Computed values

formula	case	functional	remark	log10 of the uptake rate on H-terminated Si(110) over that on SiO₂ at 150 °C	log10 of the uptake rate on H-terminated Si(110) over that on SiO₂ at 250 °C	log10 of the uptake rate on H-terminated Si(110) over that on SiO₂ at 350 °C
Si(110):H (one H per topmost Si atom) versus amorphous SiO₂, 4.1 OH/nm²	initial uptake of Mo(CO)6 with no inhibitor, precursor at 10 Pa	transition-state theory on optB88-vdW//r2SCAN+rVV10 (no better than guessing on published processes)	r2SCAN+rVV10 missed its lab check on sticking probabilities; first steps on ideal surfaces, not a film's selectivity; one patch of a glass that a learned potential made; the slab has a lower form; this approach missed its lab check on selectivity	-9.1	-7.1	-5.8